Simulation summary

formula; symmetry; case; theory; remark; result
Ag7Rh; #225; -; PBEsol+DMFT; -; "largest lasting moment of a d shell in the paramagnet 0.117 μB; largest instantaneous moment of a d shell 1.143 μB; mass enhancement of the quasiparticles 1.126"
GaFe3Mg2; #166; -; MS-PBEl; -; "density of states within about 0.2 eV of the Fermi level 0.775 states/eV per atom; spin polarisation near the Fermi level -51.03 %; largest spin moment on one atom 2.395 μB"
PdSiTe; #29; (100)-plane biaxial strain: +2%; DFT (PBEsol); -; "energy relative to the unstrained cell 10.22 meV/atom; mean in-plane stress, positive in tension 3.945 GPa"
C8H10; #61; -; rVV10; -; lowest optical phonon at the zone centre (negative if imaginary) 15.07 cm⁻¹
GaAu2Mg2; #71; -; DFT (PBEsol); -; volume 18.7 Å³/atom
Ag2HgZrS2Te2; C2; -; r2SCAN meta-GGA; -; mean distance from the Zr site to its 2 nearest neighbours 2.407 Å
C6N4; P-43m; -; DFT-LDA; doubtful: it includes the strain energy of another functional's geometry; energy of formation 0.06 eV/atom
AgCo; #166; -; EAM (force field); -; volume 14.3 Å³/atom
Ge2Nb2O7; #12; -; HSE06 hybrid DFT; -; calculated smallest direct gap 3.289 eV
ordered CdGa1.5Al0.5In; #12; -; HSE06 hybrid DFT; without LO-TO splitting; top optical phonon 185 cm-1
FeNi2Nb; #123; -; SevenNet-0 (machine-learned potential); doubtful: the cell is unstable against strain in DFT; "elastic constant C11 167.7 GPa; elastic constant C12 200.3 GPa; elastic constant C13 123.0 GPa; elastic constant C33 255.7 GPa; elastic constant C44 39.68 GPa"
TaSn2ScO6; #123; -; r2SCAN meta-GGA; doubtful; hole mass (harmonic mean over directions) 0.432 m_e